Calculated properties

bond scission of adsorbed SiH(CH₃)₂ that gives Si(CH₃)₂* and H* on ruthenium (0001) by RPBE//rev-vdW-DF2 -> transition-state energy relative to the adsorbed reactant 0.06 eV
Al/Ni-terminated NiAl(110) with one Al atom 4.2 Å below the surface replaced by O, O displaced from the lattice site after relaxation by rev-vdW-DF2 (remark: this method missed its lab check on pure metals) -> substitutional formation energy E_f (μ_O from gaseous H₂O minus H₂, μ_Al from bulk solid Al) 3.42 eV
gas-phase dissociative ionization e⁻ + Ru(CO)3(NCMe) → Ru(CO)2(NCMe)⁺ + CO + 2 e⁻, NCMe: acetonitrile by B2GP-PLYP-D3(BJ)//ωB97X-D3(BJ) (remark: not checked against measurements) -> reaction threshold energy from thermochemistry at 0 K 8.52 eV
bond scission of adsorbed CCH₂CHCCCH₂CHC that gives CCHCH₂CCCHCHC* and H* on iridium (111) by harmonic transition-state theory on RPBE//rev-vdW-DF2 -> decadic logarithm of the forward rate coefficient in s⁻¹ at 200 °C 4.9, decadic logarithm of the forward rate coefficient in s⁻¹ at 300 °C 6.4, decadic logarithm of the forward rate coefficient in s⁻¹ at 400 °C 7.5, log10 of the reverse rate coefficient in s⁻¹ per surface site at 300 °C, for unit coverages of the reacting species 2.7
reaction Al(acac)(CH3)* → Al(acac)* + CH3* on Mo(110), acac: acetylacetonate by harmonic transition-state theory on optB88-vdW//rev-vdW-DF2 (remark: the same calculation in rev-vdW-DF2 missed its lab check on barriers) -> decadic logarithm of the forward rate coefficient in s⁻¹ at 200 °C 1.2, decadic logarithm of the forward rate coefficient in s⁻¹ at 300 °C 3.1, decadic logarithm of the forward rate coefficient in s⁻¹ at 400 °C 4.5, log10 of the reverse rate coefficient in s⁻¹ per surface site at 300 °C, for unit coverages of the reacting species 5.2
gas-phase ion-pair formation e⁻ + SiN → Si⁻ + N⁺ + e⁻, parent molecule: silicon mononitride by CCSD(T)//ωB97X-D3(BJ) (remark: not checked against measurements) -> reaction threshold energy from thermochemistry at 0 K 17.41 eV
gaseous MoOI2, name: diiodooxomolybdenum by B2GP-PLYP-D3(BJ)//ωB97X-D3(BJ) (remark: the singlet is spin-contaminated, so the true gap is probably about twice this) -> electronic energy of the singlet state with respect to the triplet state 0.26 eV
stepped H-covered Si(001)-(2×1) with SB steps of the rebonded type, reaction AsH3(g) + H* → AsH2* + H2(g) (exchange with a surface group; the two bonds swap partners) at a surface Si atom that is rebonded to a step, in-plane supercell area 4.73 nm² by r²SCAN+rVV10 -> product-state bond length of the newly formed As–Si bond 2.38 angstrom
amorphous In-Zn-O with In:Zn = 1:2, In atom (neighbours O at 2.07, 2.14, 2.17 and 2.33 Å; nearest metal Zn at 3.01 Å; 2.53 Å from the defect) at an O vacancy (charge +1; the missing O was bonded to 1 In and 3 Zn; nearest metals Zn at 1.9 Å, Zn at 2.5 Å, In at 2.5 Å, Zn at 2.7 Å and Zn at 3.0 Å) by HSE06 on r²SCAN geometries (remark: not checked against measurements; a learned potential made the glass; this method's Ga and In couplings were 30 to 70% too small in two measured radicals; the isotropic part lacks core polarization; this form is never the stable one in HSE06) -> ¹¹⁵In isotropic hyperfine coupling constant 1971 MHz, ¹¹⁵In A-tensor principal value (smallest by absolute value) 1906 MHz, ¹¹⁵In A-tensor principal value (middle by absolute value) 1908 MHz, strongest principal hyperfine coupling to the indium-115 nucleus 2099 MHz
beta-trisilicon tetranitride (space group #176), O–O complex (ON–ON), charge-state-specific ground-state geometry by r2SCAN (remark: the pair may not be bound; its two charges lie on unlike sites or axes; not checked against measurements) -> charge-state transition level (2+/0) referenced to the VBM 2.49 eV, rate of change with pressure of ET − EV for the (+2/0) level 29 meV/GPa, d(EC − ET)/dp, +2/0 level -15 meV/GPa
gaseous SnF(OH)3, name: fluorotrihydroxotin by r²SCAN-D4//ωB97X-D3(BJ) (remark: not checked against measurements) -> vertical ionization energy 11.17 eV, adiabatic ionization potential 10.67 eV, vertical electron affinity 0.54 eV, EA (adiabatic) 1.52 eV, VDE of the anion 2.97 eV
alpha-quartz silicon(IV) oxide, N–C complex (NO–CO), charge 0, spin 1/2, about C1 symmetry, nucleus: O with 2 Si at 1.61 to 1.62 Å, 2.81 Å from the atom with the most spin by DD-PBE0 on HSE06 geometries -> isotropic ¹⁷O hyperfine constant A_iso -23.6 MHz, ¹⁷O dipolar hyperfine coupling T (A∥ = a_iso + 2T) -2.43 MHz, ¹⁷O CQ -5.59 MHz, Voronoi spin population of the atom 0.019 electrons
the gas-phase ion-pair formation e⁻ + GaCl2(Me-amd) → GaCl2⁻ + Me-amd⁺ (rearranged) + e⁻, Me-amd: N,N'-dimethylacetamidinato by PBE0-D3(BJ)//ωB97X-D3(BJ) (remark: not checked against measurements) -> reaction threshold energy from thermochemistry at 0 K 9.22 eV
biaxially strained (+1.5%) clean Si(001)-(2×1), reaction Sb (second layer) + Si (top layer) → Sb (top layer) + Si (second layer) (direct exchange between the top two layers; the two bonded atoms swap places directly, with no adatom or vacancy to help), in-plane supercell area 2.44 nm² by transition-state theory on rev-vdW-DF2//r²SCAN+rVV10 (remark: not checked against measurements; a bare dimer is flat rather than buckled in some state; its electronic state is in doubt; on this stretched face a flat dimer may be lower) -> log10 of k in 1/s for the activated step at a temperature of 400 °C 6.8, log10 of k in 1/s for the activated step at a temperature of 600 °C 8.3, log10 of k in 1/s for the activated step at a temperature of 800 °C 9.2, log10 of k in 1/s for the activated step at a temperature of 1000 °C 9.9
beta-carborundum, Mg substitutional on Si (MgSi) by DD-RSH-CAM -> highest stable charge state 1 e, lowest thermodynamically stable charge state -2 e
reaction NiCp2(g) + 1/2 Si2H6(g) → NiSi(s) + 2 CpH(g) + 1/2 H2(g) by RPBE//rev-vdW-DF2 (remark: this method missed its lab check, putting depositions too far uphill) -> electronic reaction energy ΔEr -1.95 eV, Gibbs free energy change at 200 °C for gaseous reactants and products each at 1 bar -2.42 eV, Gibbs free energy change at 300 °C for gaseous reactants and products each at 1 bar -2.54 eV, Gibbs free energy change at 400 °C for gaseous reactants and products each at 1 bar -2.65 eV
dissociation step TiCl(a) → Ti(a) + Cl(a) on the C49-TiSi₂(021) slab terminated by Si (bulk cell a < c < b) by rev-vdW-DF2 (remark: the surface itself rearranges) -> Ti–Cl distance in the transition state, breaking bond 2.95 angstrom, abs(ν_imag) at the TS, rigid slab 94 cm-1, net adsorbate charge at the transition state from Bader analysis 0.33 e, change in forward activation energy on including zero-point energy -0.01 eV
the reaction Rh(CH3CH(CH2)CH3)Cl2* + H* → RhCl2* + CH3CH(CH3)CH3* on Al/Rh-terminated RhAl(110) by rev-vdW-DF2 -> Rh–C distance in the transition state, breaking bond 2.19 angstrom, carbon-hydrogen distance in the activated complex (bond being formed) 1.75 angstrom, abs(ν_imag) at the TS, rigid slab 701 cm-1, net adsorbate charge at the transition state from Bader analysis -1.28 e, change in forward activation energy on including zero-point energy -0.01 eV
amorphous In-Ga-Zn-O (In:Ga:Zn = 10:1:1), O atom (bonded to 3 In; to 3 In and 1 Zn without the defect; 3.00 Å from the defect) at an O vacancy (charge 0; the missing O was bonded to 3 In; nearest metals In at 1.3 Å, In at 1.9 Å, In at 2.5 Å, In at 3.6 Å and In at 3.6 Å) by HSE06 on r²SCAN geometries (remark: such values missed their lab check; a learned potential made the glass; includes a lasting rearrangement of the glass) -> ¹⁷O quadrupolar coupling constant C_Q 4.85 MHz
Si-rich hydrogenated amorphous silicon nitride (a-SiN:H, 13 at.% H, Si₅₂N₅₆H₁₆ supercell), reaction Si-N + NH3 → Si-NH2 + H-N of one molecule with one Si-N bond, for one representative 1.75 Å Si–N bond, attacked Si coordinated by 4 N, leaving N by 3 Si, at 118° and 127° to the breaking bond by r²SCAN+rVV10 (remark: the glass is a bond-switching model; the attacked bond doesn't fully break) -> calculated Eg(Γ) of the product cell 2.63 eV
gallium monoarsenide, Ga antisite on the As site (GaAs), charge -1, spin 1/2, about C3v symmetry, nucleus: As with 4 Ga at 2.44 to 2.48 Å, 3.95 Å from the atom with the most spin, mean of 3 alike by DD-PBE0 on HSE06 geometries (remark: the isotropic part lacks core polarization) -> ⁷⁵As isotropic hyperfine coupling constant a_iso 32.7 MHz, axial hyperfine interaction parameter b for ⁷⁵As (where A∥ = a + 2b) 13.4 MHz
six-coordinate site of α-AlF₃(01-12), ligand transfer F* + AlCl(CH3)2 → CH3* + AlFCl(CH3), which hands CH3 to a top Al atom (originally bonded to 6 F), 1.92 nm² slab cell by r²SCAN+rVV10 (remark: the saddle may be that of another motion) -> C-Al separation at the saddle point (bond formed in the reaction) 3.30 angstrom, Al-F separation at the saddle point (bond formed in the reaction) 1.82 angstrom, aluminum-carbon distance in the transition-state geometry, for the bond that breaks 1.96 angstrom, fluorine-aluminum distance in the transition-state geometry, for the bond that breaks 2.45 angstrom, lower bound on ν‡, the imaginary frequency at the saddle point 159 cm-1
an isolated pair of neutral B and Xe atoms, lowest electronic state found, relative to the separate atoms by scalar-relativistic LDA (remark: not checked against measurements) -> pair potential V(r) at r = 0.45 Å 806.8 eV, pair potential V(r) at r = 0.5 Å 609.9 eV, pair potential V(r) at r = 0.6 Å 357.8 eV, pair potential V(r) at r = 0.7 Å 220.0 eV, pair potential V(r) at r = 0.8 Å 142.4 eV, pair potential V(r) at r = 0.9 Å 95.81 eV
otherwise H-covered Si0.5Ge0.5(001)-2×1, strained to the lattice of Si (−2.0%), reaction Cl* + H* → HCl(g) (recombinative desorption) at neighbouring atoms of two dimers in one row (Ge-Cl and Ge-H), 2.36 nm² cell by RPBE//r²SCAN+rVV10 (remark: r2SCAN+rVV10 missed its lab check on barriers; a state with two lone dangling bonds may have a lower, spin-polarized form; no saddle was found; one random arrangement of the alloy) -> activation energy 1.96 eV, energetic span δE, max(Ej − Ei) with state j after state i, desorption included 2.00 eV